Simulation summary

strontium fluoride in Fm-3m (fluorite structure, uniaxial tension along [110], all other stress components relaxed) was studied in r2SCAN, where its separation of the strontium–fluorine neighbours most extended by the load at 0% applied tensile strain equals 2.507 Å, its separation of the strontium–fluorine neighbours most extended by the load at 1% applied tensile strain equals 2.517 Å, its separation of the strontium–fluorine neighbours most extended by the load at 2.5% applied tensile strain equals 2.535 Å, its separation of the strontium–fluorine neighbours most extended by the load at 5% applied tensile strain equals 2.566 Å, its separation of the strontium–fluorine neighbours most extended by the load at 7.5% applied tensile strain equals 2.601 Å and its separation of the strontium–fluorine neighbours most extended by the load at 10% applied tensile strain equals 2.639 Å.